Calculated properties

DFT-r2SCAN predicts that interstitial H in amorphous In-Ga-Zn oxide (In:Ga:Zn = 2:1:1) (mean over samples, Fermi level at the conduction band minimum, against ½H2) (remark: a learned potential made the glass; the activation energy is too high, to judge by measurements) has an E_f + Em (lowest formation energy, long-range migration barrier), q = +1 of -0.12 eV.